Computed values

crystal & symmetry & case & theory & remark & result \\
\hline
monoclinic calcium cadmium niobium oxide CaCdNb$_4$O$_{12}$ & No. 12 & - & PBEsol & - & E$_f$ -2.7 eV/atom \\
Ti2SbTe2 & R-3m & - & r²SCAN+SOC & doubtful: it includes the strain energy of another functional's geometry & E$_f$ -0.7 eV/atom \\
tetragonal lanthanum ruthenium rhodium germanide La$_2$Ru$_3$RhGe$_4$ & No. 115 & neutral La self-interstitial, 30-atom cell, from the pure elements & PET-OMat-S (machine-learned potential) & - & E$_{form}$ 5.0 eV \\
YMn6Ge6(10-11) & P6/mmm, hexagonal & 11.6 Å slab & r2SCAN & - & D(E) averaged from about 0.2 eV below to about 0.2 eV above E$_F$ 0.561 states/eV per atom; electron spin polarization in an energy window around E$_F$ -7.95 %; largest atomic spin magnetic moment 3.969 μB \\